With SevenNet-l3i5 (machine-learned potential), we obtain for the (001) surface of diamond-cubic Ge (Fd-3m) (7.1 Å film, hydrogen-capped) an excess energy per unit surface area vs. the bulk and free H2 molecules of 0.712 J/m^2.